| compound | symmetry | functional | volume [Å³ per atom] |
|---|---|---|---|
| Cs2AsP2 | C2/m, No. 12 | r²SCAN | 37.8 |